Simulation summary

a learned potential gives melt-quenched amorphous Si–Sc–La–O–N (22.2 at.% Si, 9.3 at.% Sc, 7.4 at.% La, 44.6 at.% O and 16.5 at.% N) a density of 3.768 g/cc, an atom density of 75.332 atoms/nm³ and an average cation coordination of 5.038.
r2SCAN+rVV10 gives amorphous Hf54Ta46 oxide (remark: a learned potential made the glass) a density of 8.811 g/cc, an E-modulus of 128.410 GPa, an average cation CN of 6.235, a mean bond distance of 2.057 Å and a per-atom formation energy of -3.385 eV/atom.